Calculated properties

AuCrO2 (R-3m), fixed AuNiO2 cell by PBEsol+DMFT → maximum long-time d-shell magnetic moment in the paramagnetic phase 2.893 μ_B, largest instantaneous d-electron local moment 3.039 μ_B
RuGe (Pm-3m) by PBEsol+DMFT → maximum long-time d-shell magnetic moment in the paramagnetic phase 0.035 μ_B, largest instantaneous d-electron local moment 1.444 μ_B, effective mass enhancement 1.084
Au3Pd (P6_3/mmc) by PBEsol+DMFT → maximum long-time d-shell magnetic moment in the paramagnetic phase 0.000 μ_B, largest instantaneous d-electron local moment 0.625 μ_B, effective mass enhancement 1.014
Zr2Ti3Al (R-3m) by PBEsol+DMFT → maximum long-time d-shell magnetic moment in the paramagnetic phase 0.322 μ_B, largest instantaneous d-electron local moment 1.690 μ_B, effective mass enhancement 1.181